First-principles data

Crystal, Symmetry, Theory, net spin moment [μB per atom]
CuPtS2, P-4m2, r²SCAN+rVV10, 0.00